First-principles data

formula; symmetry; system; functional; computed lowest direct bandgap [eV]; expt.
α-Bi2O3; P21/c; on the r2SCAN structure; G0W0 from r2SCAN; 3.75; Bi2O3 (β, tetragonal, P-421c): band gap 2.58 eV
vysotskite (PdS); -; -; r2SCAN+rVV10; 0.30; band gap 1.6 eV